| Crystal | Symmetry | System | Functional | Remark | Result | observed |
|---|---|---|---|---|---|---|
| SnWS<sub>2</sub>Se<sub>2</sub> | Cm, no. 8 | - | rVV10 | - | average W-site bond length (6 nearest neighbors) 2.527 Å | - |
| platinum dialuminide | Fm-3m, no. 225 | on the lattice of PtIn2 | GGA-PBE | - | bulk elastic modulus 26 GPa | - |
| SnZnSe<sub>2</sub> | - | 2D sheet | r²SCAN | - | m<sub>e</sub>* 0.44 m_0 | - |
| zinkosite (zinc sulphate) | - | - | AM05 | doubtful: the cell may not be fully relaxed | calculated lowest direct band-gap energy E<sub>dir</sub> 4.331 eV | - |
| AlB2-type NbB2 | P6/mmm | - | DFT-LDA | - | lowest ω<sub>opt</sub>(Γ) (< 0 if imaginary) 437.0 cm^-1 | - |
| Ni<sub>6</sub>SbTe<sub>2</sub> | I4mm, no. 107 | +1% biaxial strain in the (110) plane | PET-MAD-S 1.6 (machine-learned potential) | - | strain energy E<sub>s</sub> 1.470 meV/atom; half-trace of the in-plane stress tensor (compression negative) 1.494 GPa | - |
| GdAlO3 | C2/m | - | GGA-PBE | - | density 6.227 g/cc; mean nearest-neighbour distance 1.988 Å; a 11.52 Å; lattice constant b 3.211 Å; c-axis length 6.896 Å; β (conventional cell) 103.8 degrees | GdAlO3 (perovskite, Pnma): density = 7.44 g/cm³ (from unit-cell volume) |
| silver gallium telluride | R-3m, no. 166 | - | GGA-PBEsol | - | formation energy from the elements -0.13 eV per atom | AgGaTe2 (I-42d): formation enthalpy = -119.6 kJ/mol (298 K, EMF) |